Computed values

Task: estimate the HSE result for Ar$_{i}^{0}$ in ScZr$_4$Se$_8$ in No. 166 (vs. pure elements, 26 atoms/cell) (remark: doubtful: it includes the strain energy of another functional's geometry).
Answer: formation energy 2.69 eV

Q: What does HSE06+D3 give for a sheet of MgSn4ZnO6 in Cm (1 layer)?
A: The conduction-band effective mass is 0.87 m₀.

Task: estimate the DD-RSH-CAM result for vanadium on the Cd site in CdAs$_2$ in No. 98 (1/16 substitution).
Answer: calculated E$_{gap}$ (HOMO-LUMO) 0.835 eV, total spin magnetic moment of the cell 3 Bohr magnetons and largest local spin magnetic moment μ$_{spin}$ 2.673 Bohr magnetons

Task: estimate the GGA-PBEsol result for V$_{Ge}^{0}$ (site 7 of 11) in ordered Ge$_{2.75}$Si$_{0.25}$C in No. 6 (vs. pure elements, 48 atoms/cell) (remark: doubtful).
Answer: formation energy -0.09 eV

Q: What does r²SCAN give for the (1 0 0) surface of ZrNb$_2$N in No. 129 (6.6 Å thick)?
A: The average nearest-neighbor distance is 2.279 Å, the z$_{max}$ − z$_{min}$ of the slab's atomic positions is 5.077 Å and the smallest interatomic separation is 1.953 Å.

Task: estimate the GGA-PBEsol result for the (0 1 0) surface of GaAlSSe$_2$ in No. 9 (5.7 Å thick).
Answer: electron affinity 4.28 eV

Q: What does MACE-MPA-0 (machine-learned potential) give for V$_{Ti}^{0}$ (site 1 of 3) in TaTi$_5$O$_{12}$ in No. 12 (vs. pure elements, 36 atoms/cell)?
A: The formation energy is 8.37 eV.

Task: estimate the r²SCAN result for neutral Ge on the Se site in Ge4SSeTe2 in #160 (32-atom simulation cell, with respect to the elemental phases) (remark: doubtful).
Answer: formation energy 1.63 eV